Calculations on C14H12N2O3 in Cc with r2SCAN+rVV10 shifted to the HSE06 gap yield a calculated absorption onset relative to the band gap of 0.00 eV, a photon energy hν at the 10 per micron onset of direct absorption of 2.70 eV, an α_direct at λ = 589 nm of 0.00 per μm and an ideal solar conversion efficiency of a 0.5 micron thick PV cell without phonon-assisted absorption of 9.0 %.
Calculations on Tl2SrNpBr8 in P2/m with r2SCAN+rVV10 shifted to the HSE06 gap yield a calculated absorption onset relative to the band gap of 0.14 eV, a photon energy hν at the 10 per micron onset of direct absorption of 4.79 eV, an α_direct at λ = 589 nm of 0.44 per μm and an ideal solar conversion efficiency of a 0.5 micron thick PV cell without phonon-assisted absorption of 17.4 %.